Computed values

[HSE06] 4H-SiC, iron at an interstitial site, net spin 1 μB at charge -1 and 0 μB at charge -2: mass-weighted displacement ΔQ between charge states -1 and -2 = 0.76 amu^½ Å, ΔR_max between charge states -1 and -2 = 0.06 Å
[HSE06] o-HfO2 (Pca21), titanium-on-hafnium substitution, net spin 0 μB at charge 0 and 1 μB at charge -1: mass-weighted displacement ΔQ between charge states 0 and -1 = 1.89 amu^½ Å, ΔR_max between charge states 0 and -1 = 0.16 Å
[HSE06] low quartz (SiO2), gold at an interstitial site, net spin 1 μB at charge +2 and 0 μB at charge +1: mass-weighted displacement ΔQ between charge states +2 and +1 = 3.05 amu^½ Å, ΔR_max between charge states +2 and +1 = 0.30 Å
[DD-r2SCAN] diamond cubic Si (Fd-3m), B on Si's site next to interstitial Ni, net spin 1 μB at charge 0 and 0 μB at charge -1: mass-weighted displacement ΔQ between charge states 0 and -1 = 1.73 amu^½ Å, ΔR_max between charge states 0 and -1 = 0.17 Å
[DD-r2SCAN] alpha-GaN, osmium-on-gallium substitution, net spin 2 μB at charge +3 and 1 μB at charge +2: mass-weighted displacement ΔQ between charge states +3 and +2 = 1.73 amu^½ Å, ΔR_max between charge states +3 and +2 = 0.08 Å
[r²SCAN] β-Si3N4 (P63/m), interstitial Pt, net spin 1 μB at charge -1 and 0 μB at charge -2 (remark: one charge is never the lowest (negative U)): mass-weighted displacement ΔQ between charge states -1 and -2 = 1.40 amu^½ Å, ΔR_max between charge states -1 and -2 = 0.10 Å
[HSE06] sapphire (Al2O3), oxygen self-interstitial, net spin 2 μB at charge +2 and 1 μB at charge +1 (remark: the same atoms are lower as another defect; the spin is unsure): mass-weighted displacement ΔQ between charge states +2 and +1 = 1.83 amu^½ Å, ΔR_max between charge states +2 and +1 = 0.22 Å